Simulation summary

At the phonons alone in PBEsol, at 300 K level, LaPtGe (space group I4_1md, No. 109) shows an electronic mean free path ℓ at T = 300 K of 2.0 nm.